First-principles data

Y2FeRhGa4 intermetallic (Amm2, #38) by DFT-r2SCAN => elastic constant (C44) 32.0 GPa, elastic constant (C55) 59.4 GPa, elastic constant (C66) 77.2 GPa
thortveitite-type Cu2As2O7 by r2SCAN shifted to the HSE06 gap => refractive index at 589 nm (at 29° from a) 1.76, refractive index at 589 nm (at 50° from c) 1.91, refractive index at 589 nm (along b) 1.96
Er2Mg intermetallic (I4/mmm, #139) by DFT-r2SCAN => mean interband ε2 from 800 to 2500 nm 33
lanthanum telluride LaTe (P6_3/mmc, #194) by r2SCAN+rVV10 => mean interband ε2 from 800 to 2500 nm 16
ZnGaPS (R3m, #160) by DFT-r2SCAN => electron mass (in the ab plane) 0.43 m_e, electron mass (along c) 0.28 m_e
radium manganese molybdenum oxide Ra2MnMoO6 (Fm-3m, #225) by r2SCAN+U shifted to the HSE06 gap => direct absorption at 589 nm 0.00 per μm, efficiency of an ideal solar cell 0.5 μm thick by direct absorption 4.5 %
ZrCuAu intermetallic (P-6m2, #187) by DFT-r2SCAN => volume 16.9 Å³ per atom
RbCa2Br5 (Immm) by r2SCAN+rVV10 shifted to the HSE06 gap => refractive index at long wavelengths 1.80, electronic permittivity 3.24, refractive index at 589 nm 1.84, birefringence at long wavelengths 0.027, birefringence at 589 nm 0.031, Abbe number 33